When a surface Zr atom (bonded to 6 O, and to S of the adsorbate; 1.6 Å below the adsorbate-free surface's top heavy atom) beside intact adsorbed EtSH on hydroxylated (1̄11) face of monoclinic-phase ZrO₂ bearing 4.5 bridging OH groups per square nanometer (coverage 0.75 per nm²) is calculated with HSE06 ΔSCF on r2SCAN+rVV10 geometries (remark: its lab check passed, but had no case like this; at best metastable, as a reacted form is lower; less sure for a transition metal in a compound), the Zr 3d5/2 chemical shift referenced to the substrate's own Zr 3d5/2 line is -0.27 eV.